{"formula": "Mo2NiP", "sg": "C2/m", "xc": "r2SCAN meta-GGA", "net magnetization [Bohr magnetons per atom]": 0.00}
{"formula": "ZrMoP", "sg": "P-62m", "xc": "r2SCAN meta-GGA", "net magnetization [Bohr magnetons per atom]": 0.00}
{"formula": "EuRuSi2", "sg": "P2_1/m", "xc": "r2SCAN meta-GGA", "net magnetization [Bohr magnetons per atom]": 0.00}
{"formula": "AlB2-type zirconium boride", "sg": "P6/mmm", "xc": "r2SCAN meta-GGA", "net magnetization [Bohr magnetons per atom]": 0.00}
{"formula": "MnNi7", "sg": "Fm-3m", "xc": "r2SCAN meta-GGA", "net magnetization [Bohr magnetons per atom]": 1.07}
{"formula": "TiV3C4", "sg": "Pm-3m", "xc": "r2SCAN meta-GGA", "net magnetization [Bohr magnetons per atom]": 0.00}
{"formula": "Ti4AlC3", "sg": "P6_3/mmc", "xc": "r2SCAN meta-GGA", "net magnetization [Bohr magnetons per atom]": 0.00}
{"formula": "Ti3AlC4", "sg": "Pm-3m", "xc": "r2SCAN meta-GGA", "net magnetization [Bohr magnetons per atom]": 0.00}